Calculated properties

## Sc3Ir4Sn [R-3m]
r²SCAN results
energy of formation: -0.90 eV per atom

## MoO3 [R3c]
r²SCAN results
energy of formation: -2.06 eV per atom
experiment: MoO3 (molybdite, Pnma): formation enthalpy = -745.2 kJ/mol (298 K)

## yttrium hafnium nitride (Y₃HfN₄) [Cmmm]
r²SCAN results
energy of formation: -1.97 eV per atom

## Ag₂BaSiS₄ [I222]
r²SCAN results
energy of formation: -1.07 eV per atom